Mg2NbIn4 (I4/mmm) by r2SCAN => mean Bader basin volume (Mg) 7.0 Å³, mean Bader basin volume (Nb) 22.6 Å³, mean Bader basin volume (In) 30.5 Å³
TiCoAl (P63/mmc) by r2SCAN => mean Bader basin volume (Ti) 10.5 Å³, mean Bader basin volume (Co) 17.9 Å³, mean Bader basin volume (Al) 12.8 Å³